Calculations on BeSO₄ (beryllium sulfate) (Pc) with PBE yield a formation energy from the elements of -1.81 eV/atom. When BeSO4 (I-4) is measured, the formation enthalpy is -286 kcal/mol (298 K). With r2SCAN+rVV10, we obtain for CsLa₂I₅ (P4/mbm) a formation energy from the elements of -1.65 eV/atom. Calculations on YMn4In (F-43m) with r²SCAN yield a formation energy from the elements of -0.11 eV/atom. With r2SCAN+U, we obtain for Cr₂TiO₈ (C2/m) an average volume per atom of 14.0 Å³/atom. With optB86b-vdW, we obtain for P2Se3 (C2) a formation energy from the elements of -0.02 eV/atom. Calculations on Bi2Al5Se8Br5 (P3m1) with r2SCAN+rVV10 yield a magnetic moment per atom of 0.00 Bohr magnetons per atom. With r2SCAN+U+rVV10, we obtain for PbMn2O4 (P21/m) a formation energy from the elements of -1.76 eV/atom. With r²SCAN, we obtain for LiLu2Cl6 (C2/m) a largest atomic magnetic moment of 0.18 Bohr magnetons, a magnetisation μ0M of 0.00 T and an energetic preference for ferromagnetism over the lowest-lying alternative ordering of -3 meV per magnetic atom.